Simulation summary

| formula | functional | remark | electronic reaction energy [eV] | reaction free energy with each gas at 1 bar (200 °C) [eV] | reaction free energy with each gas at 1 bar (300 °C) [eV] | reaction free energy with each gas at 1 bar (400 °C) [eV] |
|---|---|---|---|---|---|---|
| the reaction Mo((CH3)3CN)2(N(CH3)2)2(g) + 6 H2(g) → Mo(s) + 2 CH3NCH2(g) + N2(g) + 8 CH4(g) | RPBE//rev-vdW-DF2 | this method missed its lab check, putting depositions too far uphill | -4.74 | -7.62 | -8.29 | -8.93 |
| the reaction 1/2 [RuCl4]2(g) → Ru(s) + 2 Cl2(g) | optB88-vdW//rev-vdW-DF2 | this method missed its lab check, putting depositions too far uphill | 2.26 | 1.32 | 1.14 | 0.96 |